crystal, system, method, isotropic ¹⁷O hyperfine coupling a [MHz], axial ¹⁷O hyperfine coupling b (A∥ = a + 2b) [MHz], quadrupole coupling eQVzz/h of ¹⁷O [MHz], net spin on the atom (in its Voronoi cell) [electrons]
m-HfO2, "In at the Hf position complexed with Zr at the Hf position, charge 0, spin 1/2, about C1 symmetry, nucleus: O with 2 Hf at 2.07 to 2.11 Å, 1 O at 2.33 Å and 1 In at 2.49 Å, with the most spin", DD-PBE0 on HSE06 geometries, -45.0, -96.9, -11.6, 0.622